Simulation summary

When Ba1 F2 Fe2 O7 P2 (space group #59) is calculated with r²SCAN+U, the upper limit of the phonon spectrum is 1207 cm-1, the highest longitudinal-optic mode frequency at the Brillouin zone centre is 1203 cm-1, the average phonon frequency ⟨ω⟩ is 421 cm-1, the θD (from mean phonon frequency) is 807 K, the width of the largest phonon bandgap is 182 cm-1 and the E_ZPE is 78.2 meV per atom.
When Mn1 S6 Ti2 (space group #12) is calculated with r²SCAN+rVV10 (remark: has imaginary modes; may be too low, without LO-TO splitting), the upper limit of the phonon spectrum is 393 cm-1.